When the reaction N2H4(g) + C2H5* → N2H3* + C2H6(g) (exchange with a surface group; the molecule's H atom bonds to the surface group's C atom, and the rest of the molecule stays on the surface) at a surface Ga atom on otherwise clean GaN(10-10) (a neighbouring N bears H, 1.32 nm² cell) is calculated with transition-state theory on rev-vdW-DF2//r²SCAN+rVV10 (remark: not checked against measurements), the base-10 logarithm of the per-site rate (s⁻¹, per free site) of barrier crossing from the gas at 1 Torr and 700 °C is 1.6, the base-10 logarithm of the per-site rate (s⁻¹, per free site) of barrier crossing from the gas at 1 Torr and 900 °C is 1.6, the base-10 logarithm of the per-site rate (s⁻¹, per free site) of barrier crossing from the gas at 1 Torr and 1100 °C is 1.7, the log10 of the rate constant in s⁻¹ from the adsorbed state at 700 °C is 3.9, the log10 of the rate constant in s⁻¹ from the adsorbed state at 900 °C is 5.6 and the log10 of the rate constant in s⁻¹ from the adsorbed state at 1100 °C is 6.8.

We ran DFT-r2SCAN on a Si vacancy with added H near the interface of SiO2 on the polar faces of 4H-SiC (0.7 Å into the 4H-SiC from interface 1, the Si face, (0001), of 4H-SiC against SiO2) (remark: one site in one model; not checked against measurements) and found that its binding energy (positive if bound) relative to interstitial H 7.0 Å into the 4H-SiC, Fermi level at the CBM of 4H-SiC is 3.20 eV.

We ran RPBE//rev-vdW-DF2 on H$_{2}$(a) → 2 H(a) over Rh(211) predosed with O to 7.5 atoms/nm² (1.07 nm² surface supercell) (remark: any barrier to entering the layer is left out) and found that its transition-state energy referenced to the vapour-phase reactant is -0.03 eV.

We ran DFT-r2SCAN on B-site Mn in cubic BN and found that its Q$_{Bader}$(Mn), q = +2 is 1.65 e and its Q$_{Bader}$(Mn), q = -1 is 1.29 e.

We ran HISS on O-site N in ordered Hf$_{0.5}$Zr$_{0.5}$O$_{2}$ (#7) (before capture: O site, 2 Hf + 2 Zr at d̄ = 2.19 Å, after capturing an electron: O site, 2 Hf + 2 Zr at d̄ = 2.19 Å, M = 0 μB (q = +5), 1 μB (q = +4), metastable at q = +4) (remark: it has rearranged away from the named sites; one charge is never the lowest (negative U); an unsure charge correction; a lower structure may be missing; the host also self-traps holes; such values missed their lab check) and found that its vertical photoluminescence energy for hole capture at charge +4 is 3.06 eV and its vertical absorption energy for exciting a valence band electron to the defect at charge +5 is 5.91 eV.

When Ti-site Pb in cubic perovskite O$_{3}$SrTi is calculated with DFT-HSE06 (remark: spin-orbit coupling matters here, and is left out; a charge may not be stable; the host's gap is unsure), the (0/2−) transition level above the valence band is 3.04 eV and the (0/2−) transition level below the conduction band is 0.29 eV.

We ran ωB97X-D3(BJ) on the transition state of the gas-phase ligand exchange Ni(dmap)2 + SiH(CH3)3 → NiH(dmap) + Si(CH3)3(OCH(CH2N(CH3)2)(CH3)) (triplet path; dmap: 1-dimethylamino-2-propoxide) and found that its length of the forming Si–O bond is 2.16 angstrom and its Mayer bond order of the developing silicon–oxygen bond is 0.34.

When the etch step (*Ge)2(*GeF)SiF + F2(g) → (*Ge)(*GeF)SiF2 + *GeF (F2 breaking the Si-Ge back bond) on Si$_{0.5}$Ge$_{0.5}$(100)-(2×1):F (one F per dimer atom) (cleavage of the 2.38 Å bond of the Si initially coordinated by F at 1.59 Å and Ge at 2.38, 2.38 and 2.46 Å, cell area 1.22 nm²) is calculated with rev-vdW-DF2//r²SCAN+rVV10 (remark: not checked against measurements; one random arrangement of the alloy), the relative energy of the product (separated reactants = 0) is -6.28 eV.